Calculated properties

r2SCAN run on Mg2Te3O8 (space group #15) finished: hole effective mass along [10−1] = 0.82 mₑ, hole effective mass along [010] = 3.4 mₑ, hole mass 5° off [101] = 4.5 mₑ
r²SCAN+U run on Na2MnGaF7 (space group P3121) finished: average spin moment ms per Mn site including the moments it induces = 5 μB
r²SCAN+rVV10 run on BiY2P (space group #166) finished: bulk modulus B0 = 75 GPa
r2SCAN run on Cu3PtSr2Sb4 (space group #115) finished: Bader volume averaged over Sr sites = 19.4 Å³, Bader volume averaged over Pt sites = 25.4 Å³, Bader volume averaged over Cu sites = 16.6 Å³, Bader volume averaged over Sb sites = 28.1 Å³
r²SCAN+U run on Co3NbO8 (space group P1) finished: net magnetic moment μ = 0.0 μ_B/atom
r2SCAN run on Ba3CaTi2O8 (space group P-3m1) finished: volume per atom = 17 Å³/atom
r2SCAN run on InIrGe (space group #129) finished: ε2 at 0.5 eV excluding the intraband (Drude) term = 63, ε2 at 0.75 eV excluding the intraband (Drude) term = 52, ε2 at 1 eV excluding the intraband (Drude) term = 31, ε2 at 1.25 eV excluding the intraband (Drude) term = 19, ε2 at 1.5 eV excluding the intraband (Drude) term = 12, ε2 at 2 eV excluding the intraband (Drude) term = 8.0
r²SCAN+rVV10 shifted to the HSE06 gap run on AsTeSe2 (space group #1) finished: long-wavelength limit of the optical refractive index n∞ = 2.92, high-frequency relative permittivity = 8.52, real refractive index (589 nm) = 3.59, long-wavelength refractive-index anisotropy = 0.404, refractive-index anisotropy at 589 nm = 0.780, direct absorption edge (α = 1 μm⁻¹) = 1.67 eV
r²SCAN+rVV10 run on C11H17NO2 (space group #4) finished: minimum hydrogen–oxygen bond distance d_min = 0.98 Å, minimum hydrogen–nitrogen bond distance d_min = 1.02 Å, minimum carbon–hydrogen bond distance d_min = 1.08 Å, nearest-neighbour spacing d(C–C) = 1.39 Å
r2SCAN run on FeCo2Se4 (space group #8) finished: DOS at the Fermi level = 0.35 per eV per atom
r²SCAN+rVV10 run on GaCu2Te2Se (space group #9) (remark: metallic, and in good metals electrons carry most of the heat) finished: ratio of bulk modulus to shear modulus = 3.09, compressional wave velocity = 3.91 km s⁻¹, S-wave velocity VS = 1.86 km s⁻¹, mean sound speed = 2.09 km s⁻¹, Debye temperature θD = 215 K, theoretical minimum κL = 0.51 W/mK
HSE06 run on NaSr2CmTi4O12 (space group #111) finished: calculated electronic band gap = 3.4 eV
r²SCAN with spin–orbit coupling run on Na3K2SiP3 (space group #62) finished: r2SCAN+SOC band gap = 1.09 eV
r2SCAN run on Y6S5 (space group C2/m) finished: PDOS(EF) of yttrium 4d orbitals per eV per atom of Y = 0.67, PDOS(EF) of sulfur 3p orbitals per eV per atom of S = 0.061
r²SCAN+U run on NaMo2O13P3 (space group #2) finished: electric field gradient Vzz at Na = 0.74 ×10²¹ V/m², η of the EFG at Na = 0.90, Na NQCC (absolute value) = 1.85 MHz, highest-frequency Na NQR line = 1.04 MHz
r²SCAN+rVV10 run on PtGeS3 (space group #12) finished: hole effective mass mh* at 14° from the (001) normal = 0.96 mₑ, hole effective mass along [010] = 1.0 mₑ, effective hole mass along a direction 14° from the a axis = 1.5 mₑ
r2SCAN run on brannerite-type CuV2O6 (space group C2/m) finished: electric field gradient Vzz at Cu = 14.5 ×10²¹ V/m², η of the EFG at Cu = 0.42, Cu NQCC (absolute value) = 77.0 MHz, highest-frequency Cu NQR line = 39.6 MHz, electric field gradient Vzz at V = 4.89 ×10²¹ V/m², η of the EFG at V = 0.41
HSE06 run on PbTl2K2Cl6 (space group #12) finished: calculated electronic band gap = 4.1 eV
r2SCAN run on alpha-mercuric chromate finished: minimum chromium–oxygen bond distance d_min = 1.60 Å, minimum mercury–oxygen bond distance d_min = 2.10 Å
r2SCAN run on Ni5La2Si3 (space group #72) finished: DOS at the Fermi level = 0.71 per eV per atom
r²SCAN+rVV10 run on AlLa2SrN (space group #123) finished: 400–700 nm absorption cross section per volume of a sphere in water in the small-particle limit = 22 μm²/μm³, 700–1350 nm absorption cross section per volume of a sphere in water in the small-particle limit = 5.7 μm²/μm³
r2SCAN run on Zn5AgCa2 (space group #63) finished: product of resistivity and electron mean free path along the least favourable axis = 22.8 ×10⁻¹⁶ Ω m²
r²SCAN+rVV10 run on BiAgBaTe3 (space group #11) finished: 46 component of the elastic stiffness tensor in Voigt notation = -1.0 GPa
r²SCAN+rVV10 run on Tm5Sb3 (space group #193) finished: PDOS(EF) of thulium 5d orbitals per eV per atom of Tm = 0.94, PDOS(EF) of antimony 5s orbitals per eV per atom of Sb = 0.008, PDOS(EF) of antimony 5p orbitals per eV per atom of Sb = 0.094
HSE06 run on SrRe2O8 (strontium perrhenate) (space group #164) finished: calculated electronic band gap = 5.5 eV
r2SCAN run on La3CrWO6S3 (space group P63/m) finished: band-gap shift per unit pressure = -2.5 meV/GPa, calculated V(dE_g/dV) = 0.27 eV, calculated rate of change of the minimum vertical gap with the natural logarithm of volume = 0.10 eV, logarithmic derivative of the magnetic moment with respect to volume = 0.40, bulk modulus B = 109 GPa
r2SCAN run on Sn2Ni3Sr (space group #12) finished: reflectivity for light of wavelength 450 nm = 38 %, reflectivity for light of wavelength 550 nm = 43 %, reflectivity for light of wavelength 633 nm = 50 %, reflectivity for light of wavelength 650 nm = 52 %
r2SCAN run on La2Pd3Al9 (space group C2/c) finished: E_f = -0.7 eV per atom
r²SCAN+rVV10 run on C12H12Cl4N2Pd (space group #2) finished: Bader volume averaged over N sites = 13.3 Å³, Bader volume averaged over H sites = 5.2 Å³, Bader volume averaged over Pd sites = 17.5 Å³, Bader volume averaged over C sites = 9.9 Å³, Bader volume averaged over Cl sites = 31.1 Å³
r2SCAN run on Ni4LaAs3 (space group #123) finished: energy width ΔE of the hyperbolic window = 0.00 eV, average interband contribution to Im(ε) in the 800–2500 nm range = 32
r2SCAN run on Zn2Pd2La3Si4 (space group #71) (remark: metallic, and in good metals electrons carry most of the heat) finished: ratio of bulk modulus to shear modulus = 2.11, compressional wave velocity = 4.94 km s⁻¹, S-wave velocity VS = 2.66 km s⁻¹, mean sound speed = 2.97 km s⁻¹, Debye temperature θD = 322 K, theoretical minimum κL = 0.76 W/mK
r²SCAN+rVV10 run on C20H14Br2O2 (space group P-1) finished: electron occupation of the 2p subshell per carbon atom = 2.7, mean energy of the filled carbon 2p states measured from the valence band edge = -5.08 eV, electron occupation of the 1s subshell per hydrogen atom = 0.7, mean energy of the filled hydrogen 1s states measured from the valence band edge = -5.72 eV, electron occupation of the 2p subshell per oxygen atom = 4.3, mean energy of the filled oxygen 2p states measured from the valence band edge = -5.05 eV